Simulation summary

Q: What does r2SCAN meta-GGA give for V_O–F complex near the a-SiO2/a-InGaZnO4 interface (6.3 Å into the amorphous InGaZnO4 from interface 2) (remark: one site in one model; shallow levels aren't counted)?
A: The stable charge state across the a-InGaZnO4 band gap is 1 e.